Computed values

Compound, System, Functional, E_HOMO − E_vac (atom side) [eV], ε_LUMO relative to E_vac on the atom's side [eV]
single Pt adatom on free-standing pristine monolayer h-BN under 6% biaxial tensile strain, "adsorption site, 72-atom periodic sheet", HSE06+rVV10 on r²SCAN+rVV10 geometries, -6.09, -2.99